First-principles data

PBEsol (partly with r2SCAN force constants) + T-matrix and Boltzmann transport run on bixbyite diindium trioxide (space group Ia-3), carbon substitutional on oxygen, q = -1, 1 unpaired spin, defect density 1e20 cm⁻³, without phonon-carrier scattering (remark: the same calculation in r2SCAN missed its lab check on dopants that give free carriers; leaves out scattering by the defect's spin or reorientation; the change in the bonds probably reaches beyond the atoms calculated) finished: average defect scattering rate of 0.5 THz phonons from mass contrast alone = 2e-05 ns⁻¹, average defect scattering rate of 1 THz phonons from mass contrast alone = 0.00031 ns⁻¹, average defect scattering rate of 1.5 THz phonons from mass contrast alone = 0.0015 ns⁻¹, average defect scattering rate of 2 THz phonons from mass contrast alone = 0.0046 ns⁻¹, average defect scattering rate of 3 THz phonons from mass contrast alone = 0.015 ns⁻¹, average defect scattering rate of 4 THz phonons from mass contrast alone = 0.018 ns⁻¹
PBEsol (partly with r2SCAN force constants) + T-matrix and Boltzmann transport run on cubic diamond (carbon), substitutional cadmium atom, [defect] = 1×10²⁰ cm⁻³, q = -2, ignoring scattering from mobile carriers (remark: the same calculation in r2SCAN missed its lab check on dopants that give free carriers; from a small supercell, whose images affect the defect strongly) finished: average defect scattering rate of 4 THz phonons from mass contrast alone = 5.7 ns⁻¹, average defect scattering rate of 6 THz phonons from mass contrast alone = 98 ns⁻¹, average defect scattering rate of 8 THz phonons from mass contrast alone = 870 ns⁻¹, average defect scattering rate of 12 THz phonons from mass contrast alone = 100 ns⁻¹, average defect scattering rate of 16 THz phonons from mass contrast alone = 60 ns⁻¹, average defect scattering rate of 24 THz phonons from mass contrast alone = 80 ns⁻¹
r2SCAN + T-matrix and Boltzmann transport run on zinc blende Ge0.5Si0.5 (space group F-43m), vanadium substitutional on germanium, ordered configuration, -1 charge state, 2 unpaired spins, carrier scattering excluded, defect density 1e20 cm⁻³ (remark: this method missed its lab check on dopants that give free carriers; leaves out scattering by the defect's spin or reorientation; the real, disordered material conducts heat much less well) finished: average defect scattering rate of 0.5 THz phonons from mass contrast alone = 0.00086 ns⁻¹, average defect scattering rate of 1 THz phonons from mass contrast alone = 0.014 ns⁻¹, average defect scattering rate of 1.5 THz phonons from mass contrast alone = 0.081 ns⁻¹, average defect scattering rate of 2 THz phonons from mass contrast alone = 0.32 ns⁻¹, average defect scattering rate of 3 THz phonons from mass contrast alone = 4.0 ns⁻¹, average defect scattering rate of 4 THz phonons from mass contrast alone = 11 ns⁻¹
HSE06 (partly with r2SCAN force constants) + T-matrix and Boltzmann transport run on 4H-carborundum, germanium substitutional on carbon, hexagonal C position in the 4H lattice, charge q = +2, 2 unpaired e⁻, free-carrier scattering omitted, defects at 1E20/cm3 (remark: the same calculation in r2SCAN missed its lab check on dopants that give free carriers; leaves out scattering by the defect's spin or reorientation; rough, as its electronic state depends on the k-points; the force constants are rough) finished: average defect scattering rate of 2 THz phonons from mass contrast alone = 0.38 ns⁻¹, average defect scattering rate of 3 THz phonons from mass contrast alone = 2.4 ns⁻¹, average defect scattering rate of 4 THz phonons from mass contrast alone = 11 ns⁻¹, average defect scattering rate of 6 THz phonons from mass contrast alone = 180 ns⁻¹, average defect scattering rate of 8 THz phonons from mass contrast alone = 110 ns⁻¹, average defect scattering rate of 12 THz phonons from mass contrast alone = 61 ns⁻¹
PBEsol (partly with r2SCAN force constants) + T-matrix and Boltzmann transport run on alpha-Al2O3 (space group R-3c), Bi on Al's site, neutral, 1e20 defects/cm³ (remark: the same calculation in r2SCAN missed its lab check) finished: average defect scattering rate of 2 THz phonons from mass contrast alone = 7.6 ns⁻¹, average defect scattering rate of 3 THz phonons from mass contrast alone = 190 ns⁻¹, average defect scattering rate of 4 THz phonons from mass contrast alone = 400 ns⁻¹, average defect scattering rate of 6 THz phonons from mass contrast alone = 69 ns⁻¹, average defect scattering rate of 8 THz phonons from mass contrast alone = 65 ns⁻¹, average defect scattering rate of 12 THz phonons from mass contrast alone = 39 ns⁻¹
PBEsol (partly with r2SCAN force constants) + T-matrix and Boltzmann transport run on ZnInGaO4 (space group R3m), Na on Zn's site, ordered model, charge -1, no free-carrier scattering, 1e20 defects/cm³ (remark: the same calculation in r2SCAN missed its lab check on dopants that give free carriers; the change in the bonds probably reaches beyond the atoms calculated; the real, disordered material conducts heat much less well) finished: average defect scattering rate of 0.5 THz phonons from mass contrast alone = 0.0023 ns⁻¹, average defect scattering rate of 1 THz phonons from mass contrast alone = 0.037 ns⁻¹, average defect scattering rate of 1.5 THz phonons from mass contrast alone = 0.19 ns⁻¹, average defect scattering rate of 2 THz phonons from mass contrast alone = 0.72 ns⁻¹, average defect scattering rate of 3 THz phonons from mass contrast alone = 9.1 ns⁻¹, average defect scattering rate of 4 THz phonons from mass contrast alone = 21 ns⁻¹
HSE06 (partly with r2SCAN force constants) + T-matrix and Boltzmann transport run on zinc monoxide, antimony substitutional on zinc, [defect] = 1×10²⁰ cm⁻³, q = +3, ignoring scattering from mobile carriers (remark: the same calculation in r2SCAN missed its lab check on dopants that give free carriers; the change in the bonds probably reaches beyond the atoms calculated) finished: average defect scattering rate of 1.5 THz phonons from mass contrast alone = 0.90 ns⁻¹, average defect scattering rate of 2 THz phonons from mass contrast alone = 4.5 ns⁻¹, average defect scattering rate of 3 THz phonons from mass contrast alone = 31 ns⁻¹, average defect scattering rate of 4 THz phonons from mass contrast alone = 20 ns⁻¹
r2SCAN + T-matrix and Boltzmann transport run on aluminium nitride, molybdenum substitutional on aluminum, charge state +1, 2 unpaired electrons, free-carrier scattering neglected, defect concentration 1 × 10²⁰ cm⁻³ (remark: this method missed its lab check on dopants that give free carriers; leaves out scattering by the defect's spin or reorientation) finished: average defect scattering rate of 2 THz phonons from mass contrast alone = 0.95 ns⁻¹, average defect scattering rate of 3 THz phonons from mass contrast alone = 7.3 ns⁻¹, average defect scattering rate of 4 THz phonons from mass contrast alone = 49 ns⁻¹, average defect scattering rate of 6 THz phonons from mass contrast alone = 190 ns⁻¹, average defect scattering rate of 8 THz phonons from mass contrast alone = 59 ns⁻¹, average defect scattering rate of 12 THz phonons from mass contrast alone = 64 ns⁻¹
PBEsol (partly with r2SCAN force constants) + T-matrix and Boltzmann transport run on indium monoarsenide, germanium substitutional on indium, [defect] = 1×10²⁰ cm⁻³, q = +1, ignoring scattering from mobile carriers (remark: the same calculation in r2SCAN missed its lab check on dopants that give free carriers; the host's gap nearly or wholly closes in this functional) finished: average defect scattering rate of 0.5 THz phonons from mass contrast alone = 0.010 ns⁻¹, average defect scattering rate of 1 THz phonons from mass contrast alone = 0.30 ns⁻¹, average defect scattering rate of 1.5 THz phonons from mass contrast alone = 6.3 ns⁻¹, average defect scattering rate of 2 THz phonons from mass contrast alone = 11 ns⁻¹
r2SCAN + T-matrix and Boltzmann transport run on beta-Si3N4 (space group P63/m), Se on N's site, 2c (on the threefold axis) N site, charge +1, no free-carrier scattering, 1e20 defects/cm³ (remark: this method missed its lab check on dopants that give free carriers; this method makes the pure crystal's conductivity far too high) finished: average defect scattering rate of 2 THz phonons from mass contrast alone = 0.84 ns⁻¹, average defect scattering rate of 3 THz phonons from mass contrast alone = 7.3 ns⁻¹, average defect scattering rate of 4 THz phonons from mass contrast alone = 29 ns⁻¹, average defect scattering rate of 6 THz phonons from mass contrast alone = 130 ns⁻¹, average defect scattering rate of 8 THz phonons from mass contrast alone = 74 ns⁻¹, average defect scattering rate of 12 THz phonons from mass contrast alone = 48 ns⁻¹
PBEsol (partly with r2SCAN force constants) + T-matrix and Boltzmann transport run on c-boron monophosphide, tungsten substitutional on boron, charge state +1, 2 unpaired electrons, free-carrier scattering neglected, defect concentration 1 × 10²⁰ cm⁻³ (remark: the same calculation in r2SCAN missed its lab check on dopants that give free carriers; leaves out scattering by the defect's spin or reorientation; from a small supercell, whose images affect the defect strongly) finished: average defect scattering rate of 1.5 THz phonons from mass contrast alone = 1.7 ns⁻¹, average defect scattering rate of 2 THz phonons from mass contrast alone = 7.9 ns⁻¹, average defect scattering rate of 3 THz phonons from mass contrast alone = 220 ns⁻¹, average defect scattering rate of 4 THz phonons from mass contrast alone = 470 ns⁻¹, average defect scattering rate of 6 THz phonons from mass contrast alone = 66 ns⁻¹, average defect scattering rate of 8 THz phonons from mass contrast alone = 66 ns⁻¹
HSE06 (partly with r2SCAN force constants) + T-matrix and Boltzmann transport run on magnesium monoxide, vanadium substitutional on magnesium, 1×10^20 uncharged defects per cm³, each with 3 unpaired electrons (remark: the same calculation in r2SCAN missed its lab check; leaves out scattering by the defect's spin or reorientation) finished: average defect scattering rate of 2 THz phonons from mass contrast alone = 0.13 ns⁻¹, average defect scattering rate of 3 THz phonons from mass contrast alone = 0.83 ns⁻¹, average defect scattering rate of 4 THz phonons from mass contrast alone = 3.9 ns⁻¹, average defect scattering rate of 6 THz phonons from mass contrast alone = 79 ns⁻¹, average defect scattering rate of 8 THz phonons from mass contrast alone = 45 ns⁻¹, average defect scattering rate of 12 THz phonons from mass contrast alone = 16 ns⁻¹
PBEsol (partly with r2SCAN force constants) + T-matrix and Boltzmann transport run on β-gallium sesquioxide (space group C2/m), carbon substitutional on gallium, tetrahedral Ga site, +1 charge state, off-center C, free-carrier scattering neglected, defect concentration 1 × 10²⁰ cm⁻³ (remark: the same calculation in r2SCAN missed its lab check on dopants that give free carriers; the longest shear waves are probably too slow) finished: average defect scattering rate of 1 THz phonons from mass contrast alone = 0.059 ns⁻¹
PBEsol (partly with r2SCAN force constants) + T-matrix and Boltzmann transport run on elemental silicon, substitutional niobium atom, charge state -1, 2 unpaired electrons, free-carrier scattering neglected, defect concentration 1 × 10²⁰ cm⁻³ (remark: the same calculation in r2SCAN missed its lab check on dopants that give free carriers; leaves out scattering by the defect's spin or reorientation; from a small supercell, whose images affect the defect strongly) finished: average defect scattering rate of 1 THz phonons from mass contrast alone = 0.20 ns⁻¹, average defect scattering rate of 1.5 THz phonons from mass contrast alone = 1.4 ns⁻¹, average defect scattering rate of 2 THz phonons from mass contrast alone = 7.4 ns⁻¹, average defect scattering rate of 3 THz phonons from mass contrast alone = 160 ns⁻¹, average defect scattering rate of 4 THz phonons from mass contrast alone = 54 ns⁻¹, average defect scattering rate of 6 THz phonons from mass contrast alone = 42 ns⁻¹
HSE06 (partly with r2SCAN force constants) + T-matrix and Boltzmann transport run on cubic aluminum monophosphide, carbon substitutional on phosphorus, [defect] = 1×10²⁰ cm⁻³, q = -1, ignoring scattering from mobile carriers (remark: the same calculation in r2SCAN missed its lab check on dopants that give free carriers) finished: average defect scattering rate of 1 THz phonons from mass contrast alone = 0.016 ns⁻¹, average defect scattering rate of 1.5 THz phonons from mass contrast alone = 0.085 ns⁻¹, average defect scattering rate of 2 THz phonons from mass contrast alone = 0.28 ns⁻¹, average defect scattering rate of 3 THz phonons from mass contrast alone = 1.8 ns⁻¹, average defect scattering rate of 4 THz phonons from mass contrast alone = 8.5 ns⁻¹, average defect scattering rate of 6 THz phonons from mass contrast alone = 25 ns⁻¹
HSE06 (partly with r2SCAN force constants) + T-matrix and Boltzmann transport run on zinc blende boron monoarsenide, molybdenum substitutional on boron, charge state +1, 2 unpaired electrons, free-carrier scattering neglected, defect concentration 1 × 10²⁰ cm⁻³ (remark: the same calculation in r2SCAN missed its lab check on dopants that give free carriers; leaves out scattering by the defect's spin or reorientation; from a small supercell, whose images affect the defect strongly) finished: average defect scattering rate of 1.5 THz phonons from mass contrast alone = 0.33 ns⁻¹, average defect scattering rate of 2 THz phonons from mass contrast alone = 1.3 ns⁻¹, average defect scattering rate of 3 THz phonons from mass contrast alone = 14 ns⁻¹, average defect scattering rate of 4 THz phonons from mass contrast alone = 93 ns⁻¹, average defect scattering rate of 6 THz phonons from mass contrast alone = 32 ns⁻¹, average defect scattering rate of 8 THz phonons from mass contrast alone = 30 ns⁻¹
r2SCAN + T-matrix and Boltzmann transport run on baddeleyite (zirconium(IV) oxide), antimony substitutional on zirconium, [defect] = 1×10²⁰ cm⁻³, q = +1, ignoring scattering from mobile carriers (remark: this method missed its lab check on dopants that give free carriers; the host's anharmonic force constants fit less well than usual) finished: average defect scattering rate of 1.5 THz phonons from mass contrast alone = 0.063 ns⁻¹, average defect scattering rate of 2 THz phonons from mass contrast alone = 0.23 ns⁻¹, average defect scattering rate of 3 THz phonons from mass contrast alone = 2.2 ns⁻¹, average defect scattering rate of 4 THz phonons from mass contrast alone = 7.8 ns⁻¹, average defect scattering rate of 6 THz phonons from mass contrast alone = 8.2 ns⁻¹, average defect scattering rate of 8 THz phonons from mass contrast alone = 8.9 ns⁻¹
PBEsol (partly with r2SCAN force constants) + T-matrix and Boltzmann transport run on aluminium arsenide, antimony substitutional on aluminum, neutral, defect concentration 1 × 10²⁰ cm⁻³ (remark: the same calculation in r2SCAN missed its lab check; from a small supercell, whose images affect the defect strongly) finished: average defect scattering rate of 0.5 THz phonons from mass contrast alone = 0.034 ns⁻¹, average defect scattering rate of 1 THz phonons from mass contrast alone = 0.81 ns⁻¹, average defect scattering rate of 1.5 THz phonons from mass contrast alone = 10 ns⁻¹, average defect scattering rate of 2 THz phonons from mass contrast alone = 85 ns⁻¹, average defect scattering rate of 3 THz phonons from mass contrast alone = 28 ns⁻¹, average defect scattering rate of 4 THz phonons from mass contrast alone = 24 ns⁻¹
r2SCAN + T-matrix and Boltzmann transport run on diamond-cubic Ge (space group Fd-3m), Be on Ge's site, charge -2, no free-carrier scattering, 1e20 defects/cm³ (remark: this method missed its lab check on dopants that give free carriers) finished: average defect scattering rate of 0.5 THz phonons from mass contrast alone = 0.0081 ns⁻¹, average defect scattering rate of 1 THz phonons from mass contrast alone = 0.13 ns⁻¹, average defect scattering rate of 1.5 THz phonons from mass contrast alone = 0.74 ns⁻¹, average defect scattering rate of 2 THz phonons from mass contrast alone = 4.2 ns⁻¹, average defect scattering rate of 3 THz phonons from mass contrast alone = 28 ns⁻¹, average defect scattering rate of 4 THz phonons from mass contrast alone = 42 ns⁻¹